* K3LuTa2O8 (space group P-3m1): SevenNet-0 (machine-learned potential) (remark: without LO-TO splitting) top zone-centre optical mode 891 cm⁻¹
* orthorhombic Zn2MgS2Te (space group Imm2), -1.6% uniaxial strain along [100]: PBEsol (remark: without LO-TO splitting) top zone-centre optical mode 346 cm⁻¹
* cubic ScRu3C (scandium ruthenium carbide) (space group Pm-3m): PBEsol (remark: without LO-TO splitting) top zone-centre optical mode 556 cm⁻¹
* GaIn4As3Bi2 (space group R3m): vdW-DF2 (remark: without LO-TO splitting) top zone-centre optical mode 193 cm⁻¹